formula, symmetry, system, method, computed electronic band gap [eV], lab value
hexagonal zinc selenide, -, -, GGA-PBEsol, 1.3, "band gap = 2.83 eV (wurtzite, 300 K)"
AlCdS2Cl, P2/m, 1.5 GPa, HSE06@PBE, 2.3, -
BiCu2S3, P2_1/c, uniaxial strain ∥ [100]: -0.75%, revPBE+D3, 0.0, -
AlBN2, P3m1, -, GW (G0W0 from PBE), 5.6, -
brookite titanium dioxide, -, (001)-plane biaxial strain: +1%, GGA-PBE, 2.3, "unstrained TiO2 (brookite, Pbca): band gap = 3.2 eV"
WS2, P63/mmc, -, HSE, 1.4, "band gap = 1.32 eV (indirect, bulk)"
ordered Ge0.25Si0.75, P2/m, (100)-plane biaxial strain: -1.6%, mBJ, 0.9, -
AlB3N4, Imm2, at 1.5 GPa, GLLB-SC, 5.5, -
RuTiO4, P-42_1m, uniaxial strain ∥ [001]: -1%, AM05, 0.0, -
Ga2Ca5As6, Pbam, -, revTPSS, 0.2, -
ordered LiTa0.5Nb0.5O3, R3, 4 GPa, WC, 3.5, -
TaWTiC3, C2/c, -, GGA-PBE, 0.0, -